Computed values

With r²SCAN+D3(BJ), we obtain for AsS2 (space group C2/m) an atomic volume of 22.9 Å^3/atom.
With PET-OMAD-S+D3(BJ) (machine-learned potential), we obtain for C8H12S4 (space group P-1) an atomic volume of 10.0 Å^3/atom.